Compound, Space group, Functional, Volume after relaxation with a machine-learning interatomic potential instead of DFT [A^3/atom], Energy of formation ΔE_f from a machine-learned interatomic potential at the geometry optimized with that potential rather than DFT [eV atom⁻¹], "ML-potential decomposition energy (negative if stable, structure relaxed by the potential and not by DFT) [meV/atom]"
Ni₃In₂Ga, P6/mmm, "a learned potential, on a structure that the potential relaxed and DFT didn't", 16.07, -0.270, 65
ZrAu₃, I4/mmm, "a learned potential, on a structure that the potential relaxed and DFT didn't", 17.69, -0.463, 56
Mo₄Cr₄Tc₄Si₂₃, C2, "a learned potential, on a structure that the potential relaxed and DFT didn't", 12.81, -0.382, 49
Ti₈Pt₈GaGe₄Si₃, I4̄m2, "a learned potential, on a structure that the potential relaxed and DFT didn't", 17.08, -0.870, 43
La₄Hf₃O₁₂, P2₁/c, "a learned potential, on a structure that the potential relaxed and DFT didn't", 14.52, -3.802, 115
AuW₂N₃, P3̄m1, "a learned potential, on a structure that the potential relaxed and DFT didn't", 11.16, -0.127, 186
Zr₁₃N₁₄, C2/m, "a learned potential, on a structure that the potential relaxed and DFT didn't", 12.95, -1.768, 88
Na₃GaN₂, Ibam, "a learned potential, on a structure that the potential relaxed and DFT didn't", 13.62, -0.128, 107
Fe₃Co₃As, R3m, "a learned potential, on a structure that the potential relaxed and DFT didn't", 12.54, -0.045, 118
LaNiO₄, P1̄, "a learned potential, on a structure that the potential relaxed and DFT didn't", 12.62, -1.909, 195
Mg₂Rh₃Hg₂, I4/mmm, "a learned potential, on a structure that the potential relaxed and DFT didn't", 15.97, -0.255, 53
SrSi₄O₉, C2, "a learned potential, on a structure that the potential relaxed and DFT didn't", 14.01, -3.225, 46
WNiP₆, C2/m, "a learned potential, on a structure that the potential relaxed and DFT didn't", 16.14, -0.109, 234
Ba₂Sc₃Ge₄, Pnma, "a learned potential, on a structure that the potential relaxed and DFT didn't", 24.97, -0.712, 82
PdPtCuSi, Cmcm, "a learned potential, on a structure that the potential relaxed and DFT didn't", 14.38, -0.411, 145
Co₃PtAs₄Te₄, R3, "a learned potential, on a structure that the potential relaxed and DFT didn't", 18.36, -0.350, 35